the gas-phase dissociation SiFBrI2 → SiFBrI + I was studied in PBE0-D3(BJ)//ωB97X-D3(BJ) (remark: not checked against measurements), where its bond dissociation energy at 0 K equals 3.01 eV.